Computed values

* amorphous multicomponent oxide with In, Ga and Zn cations in a mole ratio of 1:1:2, In atom (bonded to 5 O at 2.08 to 2.27 Å), defect-free, quenched sample 3: r2SCAN with semicore states (remark: such values missed their lab check, which had only other elements; a learned potential made the glass) indium-115 quadrupolar coupling C_Q -120 MHz
* SiO2 on polar GaN surfaces, mean line of the regular O atoms inside the amorphous SiO2 in a stack: PBEsol on HSE06 geometries (remark: one small model of the interface) σ(ΔEB) over atoms for O 1s (initial state) 0.16 eV
* the reaction CHNH* → HCN* + H* on Ni/Si-terminated NiSi(010) (axes b < a < c): harmonic transition-state theory on r2SCAN+rVV10//rev-vdW-DF2 (remark: the same calculation in rev-vdW-DF2 missed its lab check on barriers) log10 of the forward rate coefficient in s⁻¹ at 200 °C 1.0, log10 of the forward rate coefficient in s⁻¹ at 300 °C 3.1, log10 of the forward rate coefficient in s⁻¹ at 400 °C 4.6, log10 of the reverse rate constant in s⁻¹ at 300 °C, per site at unit coverages 3.7
* dried a-SiO2 with strained, exposed Si sites and 1.4 free OH/nm², reaction MoOCl4 → MoOCl2* + Cl* + Cl* (in which further bonds part too, opening one of the surface's Si-O bonds), 1.45 nm² cell: r2SCAN+rVV10 (remark: not checked against measurements; one patch of a glass that a learned potential made; other bonds change too; the slab has a lower form) adsorbed-product state energy with respect to the isolated reactants -3.69 eV
* Li2LaTa2O7 (I4/mmm, #139), r2SCAN structure: r2SCAN with spin–orbit coupling average carrier speed at the Fermi level 5.32 ×10⁵ m/s
* aqueous [WO2(C2H4NO2)(OH)2]⁻, distorted octahedral, singlet, ligand bound by 1 amine N and 1 carboxyl O; ligand, in any protonation state: glycinate: ωB97M-V/SMD//B3LYP-D4 with no outer waters E_HOMO -10.035 eV, LUMO eigenvalue (state may have diffuse character) 0.864 eV, implicit-solvent free energy of solvation -307.8 kJ mol⁻¹, dipole moment (origin at the center of mass) 8.59 D
* bare Ir(111), C atom (in C14H17Ru; bonded to 3 C and Ru; one of 2 alike) of the adsorbed product of the step Ru(EtCp)2 → C14H17Ru* + H* (Ru(EtCp)2 dissociates at a C-H bond of an ethyl's CH3), coverage 0.98 per nm²: r2SCAN ΔSCF on r2SCAN+rVV10 geometries (remark: not checked against measurements; the product may have lower forms) core-level C 1s binding-energy shift (relative to C bonded to 3 C and Ru in gaseous Ru(EtCp)2, after adding the adsorbate-free surface's work function) 0.07 eV, initial-state part of the C 1s shift (relative to C bonded to 3 C and Ru in gaseous Ru(EtCp)2, after adding the adsorbate-free surface's work function) 1.87 eV, final-state (screening) part of the C 1s shift (relative to C bonded to 3 C and Ru in gaseous Ru(EtCp)2, after adding the adsorbate-free surface's work function) -1.80 eV
* amorphous indium-zinc oxide (2:1 In:Zn), In atom (bonded to 5 O at 2.12 to 2.15 Å), defect-free, quenched sample 2: r2SCAN (remark: such values missed their lab check, which had only other elements; a learned potential made the glass) indium-115 quadrupolar coupling C_Q -115 MHz, quadrupolar asymmetry 0.77
* TiAlN2 (I41/amd), Cu migration by the vacancy mechanism, an ordered alloy, on N's site, paired with a vacancy of N: r2SCAN (remark: not checked against measurements; activation energies built on it missed their lab check) 3D migration barrier 3.70 eV, peak energy of the highest impurity–vacancy exchange step, measured from the most strongly bound impurity–vacancy pair 1.78 eV
* amorphous gallium-zinc oxide (1:5 Ga:Zn), Zn atom (with a share of the trapped electrons; neighbours O at 1.88, 1.99 and 2.09 Å; nearest metal Zn at 2.49 Å; 1.83 Å from the defect) at an O vacancy (charge 0; the missing O was bonded to 1 Ga and 3 Zn; nearest metals Zn at 1.3 Å, Zn at 1.6 Å, Zn at 1.8 Å, Ga at 2.3 Å and Zn at 3.3 Å): r2SCAN ΔSCF (remark: not checked against measurements; a learned potential made the glass) Zn 2p chemical shift in binding energy, referenced to the average of all Zn sites in the defect-free film -0.22 eV
* amorphous Ga-Zn oxide (Ga:Zn = 1:2), Zn atom (bonded to 4 O at 1.96 to 2.12 Å), defect-free, quenched sample 1: LAK on r2SCAN geometries (remark: such values missed their lab check; a learned potential made the glass) nuclear quadrupole coupling constant C_Q of ⁶⁷Zn 5.1 MHz
* 4H-SiC, phosphorus–carbon complex (P_Si–C_i), 4H polytype, charge 0, spin 1/2, on the hexagonal site of Si, about Cs symmetry, nucleus: C with 4 Si at 1.85 to 1.89 Å, 3.76 Å from the atom with the most spin, mean of 2 alike: HSE06 smallest-magnitude principal component of the carbon-13 HFC tensor 20.3 MHz, A(¹³C) principal value (second largest in magnitude) 20.4 MHz, largest-magnitude principal component of the carbon-13 HFC tensor 26.8 MHz, core-polarization contribution to the ¹³C isotropic hyperfine coupling constant -1.71 MHz
* InGaZnO4 (amorphous), In atom (neighbours O at 2.06, 2.10, 2.18, 2.21 and 2.24 Å; nearest metal Ga at 3.13 Å; 5.1 Å from the defect) at an O vacancy holding two H (charge +1; as one H on metal and a hydroxyl; the missing O was bonded to 1 In and 2 Ga; nearest metals Ga at 2.0 Å, Ga at 2.2 Å, In at 2.3 Å, Zn at 2.9 Å and Zn at 3.0 Å): HSE06 on r2SCAN geometries (remark: a learned potential made the glass; it may ionize in a larger cell; this form is never the stable one in HSE06) s-channel spin population in the atom's projector augmented-wave sphere 0.010 electrons, p-orbital spin population in the atom's PAW sphere 0.003 electrons, d contribution to the atomic spin moment inside the PAW sphere 0.001 electrons
* free-standing (010) slab of polar orthorhombic (Pca21) ZrO2 with 6 cation layers, polar axis c, with 2 NH3 taken up on each face per 27 Å² cell: PBEsol on r2SCAN+rVV10 geometries (remark: not checked against measurements; sensitive to the arrangement of H) size of the vacuum-level shift from one face to the other 0.00 eV
* α-Ge, palladium interstitial defect (Pd_i): r2SCAN with HSE06 band edges (remark: a lower state may be missing; a further charge may be stable; this method missed its lab check) single stable charge state of the dopant 0.00 e
* gas-phase reaction SiHCl3 → SiCl3 + H: PBE0-D3(BJ) reactant Si-H distance to the leaving group 1.468 Å, total Wiberg-Mayer bond order to the leaving ligand 0.87, relaxed force constant of the breaking bond 304 N/m, sum of Bader atomic charges over the leaving ligand in the reactant -0.64 e, electronic dissociation energy to unrelaxed fragments 381 kJ mol⁻¹
* bare Mo(110) surface, reaction Hf(NMe2)4 → C8H23HfN4* + H* (by C-H scission; Hf(NMe2)4 = tetrakis(dimethylamido)hafnium) at a full inhibitor layer of butanal (bound by butanal → C4H7O* + ½ H2; 5.9 per nm²), 1.54 nm² cell: optB88-vdW//r2SCAN+rVV10 (remark: not checked against measurements; a product has no bond to the surface, and might desorb) adsorbed-product state energy with respect to the isolated reactants 0.38 eV
* P21/c-phase Hf0.5Zr0.5O2 doped with aluminum (6.25% of cations), with oxygen vacancies on 1.56% of oxygen sites for charge compensation and on another 1.56% without compensation, stress-free, one quasi-random Hf15Zr15Al2O62 cell: r2SCAN (remark: not checked against measurements) shortest lattice parameter of the pseudocubic cell 5.122 Å, intermediate pseudocubic lattice parameter 5.163 Å, largest pseudocubic lattice parameter 5.303 Å
* 1,3-dimethylimidazol-2-ylidene adsorbed on bare Ru(0001), coverage 0.99 per nm², intact: rev-vdW-DF2 shortest bond from adsorbate C to surface Ru 2.12 Å
* amorphous In-Ga-Zn oxide (In:Ga:Zn = 10:1:1), Zn atom (bonded to 4 O at 1.93 to 2.01 Å), defect-free, quenched sample 4: HSE06 on r2SCAN geometries (remark: such values missed their lab check; a learned potential made the glass) nuclear quadrupole coupling constant C_Q of ⁶⁷Zn 26.3 MHz
* an O vacancy near the interface of Al2O3 on GaN(0001), 4.8 Å into the amorphous Al2O3 from interface 1, the Ga face, (0001), of GaN against Al2O3, total charge +1, reaction: H in the O vacancy → the vacancy + H on a nearby anion: r2SCAN (remark: one path at one site in one model; only H's modes are counted; not checked against measurements) zero-point vibrational energy (ZPVE) correction to the forward barrier height, with H -0.075 eV, ZPE(TS) − ZPE(initial state), D isotope -0.053 eV, ΔZPE of the reverse barrier with hydrogen -0.160 eV, ZPE correction to the reverse activation energy (D) -0.113 eV, ΔE_ZPE (reaction, H) 0.085 eV, change in reaction energy due to zero-point energy, deuterated 0.060 eV
* the gas-phase ion-pair formation e⁻ + BH2(NHtBu) → BH2⁻ + NHtBu⁺ (rearranged) + e⁻: PBE0-D3(BJ)//ωB97X-D3(BJ) (remark: not checked against measurements; a ground state's spin is unsure) reaction threshold energy from thermochemistry at 0 K 10.26 eV
* H2 on Si-terminated CoSi2(111) with 16.1 preadsorbed Si atoms per nm², 1.12 nm² cell: rev-vdW-DF2 (remark: this method missed its lab check on clean surfaces) ΔE_ads (negative for stable adsorption) -0.04 eV, shift in adsorption energy vs. the clean surface (positive if weaker) 0.01 eV
* isolated neutral Kr–Ru diatomic system, lowest electronic state found, classical scattering by the repulsive part of the potential, Kr striking Ru at rest, by laboratory energy: scalar-relativistic r2SCAN (remark: not checked against measurements) elastic stopping cross section at 183 eV 424 eV Å², elastic stopping cross section at 549 eV 817 eV Å², elastic stopping cross section at 1829 eV 1490 eV Å², elastic stopping cross section at 5487 eV 2330 eV Å²